the reaction cyclo[C(CH3)(SiCl3)CHCHCHCH]* → cyclo[C(CH3)(SiCl2)CHCHCHCH]* + Cl* on Si-terminated HfSi(210) (axes b < c < a) was studied in r²SCAN+rVV10//rev-vdW-DF2 (remark: not checked against measurements), where its ΔEr (each adsorbed species calculated separately) equals -1.92 eV.